Calculated properties

| Formula | System | Method | Remark | Quadrupole coupling eQVzz/h of ⁹¹Zr [MHz] |
|---|---|---|---|---|
| monoclinic ZrO2 | C-vacancy pair (C_O–V_O), charge -1, spin 1/2, on the O site with 4 Zr at a mean 2.21 Å and the O site with 3 Zr at a mean 2.09 Å, about C1 symmetry, nucleus: Zr with 6 O at 2.10 to 2.30 Å and 1 C at 2.19 Å, 6.19 Å from the atom with the most spin | DD-PBE0 on HSE06 geometries | not checked against measurements | -30.3 |